First-principles data

We ran r2SCAN+D3(BJ) on trigonal GaInSTe (P-3m1) ((0001) plane strained biaxially by -0.5%) and found that its lowest optical phonon at the zone centre (negative if imaginary) is 19.47 cm⁻¹.

When hexagonal Ti-Cd compound Ti2Cd (P63/mmc) is calculated with r²SCAN, the net moment is 0.71 μB/atom.

We ran GGA-PBEsol on tetragonal Mg4RbP2As (P4/mmm) and found that its mean electron mass is 0.36 m_e.

We ran DFT-LDA on tetragonal lithium scandium sulfide LiScS2 (I41/amd) and found that its energy of formation is -1.93 eV/atom.